Q: What does RPBE//r2SCAN+rVV10 give for the etch step (*O)2SiF2 + ClF3(g) → (*O)SiF3 + *OClF2 (ClF3 breaking the Si-O back bond; once the site has reacted with 1 HF) on F-terminated α-cristobalite SiO2(101) (4.9 F nm⁻²) (1.63 nm² cell) (remark: r2SCAN+rVV10 missed its lab check on barriers; a lower path may exist)?
A: The ΔE‡ relative to the adsorbed reactants is 1.30 eV, the energy of the transition state with respect to the infinitely separated reactants is 1.41 eV and the overall reaction barrier, taken as the greatest climb from any state to one after it is 1.41 eV.